| formula | system | method | vertical displacement of SiO3 at 66.2 fs [Å] | vertical displacement of SiO3 at 78.61 fs [Å] | vertical displacement of SiO3 at 93.87 fs [Å] | vertical displacement of SiO3 at 110.17 fs [Å] |
|---|---|---|---|---|---|---|
| bare β-Si3N4(10-10) after 2 N → 3 O substitution at 3.0 nm⁻² | recoil ejection of SiO3 from the surface, SiO3 (bridging ligands included) given a 27.13 eV kick normal to and out of the surface, 1 Si-N and 3 O-Si bonds to the surface, Si lying 1.04 Å below the top atom, 1.32 nm² lateral cell, 0 K, one MD run | r2SCAN molecular dynamics | 3.56 | 4.01 | 4.51 | 5.03 |